Simulation summary

| formula | space group | case | method | computed min. direct gap [eV] |
|---|---|---|---|---|
| ordered MgS0.25Se0.25Te0.5 | P-42m, no. 111 | - | SCAN | 2.366 |
| molybdenum diselenide (MoSe2) | - | nanosheet, biaxial in-plane strain ε = +2.25% | HSE06@PBE | 1.636 |
| Ge3Si3N8 | Imm2 | +2.25% biaxial strain in the (100) plane | HSE06@PBE | 3.344 |
| ordered AlTe0.5Se0.25S0.25 | P3m1, no. 156 | cell parameters taken from Ga4Te2SeS | GW (G₀W₀@PBE) | 1.764 |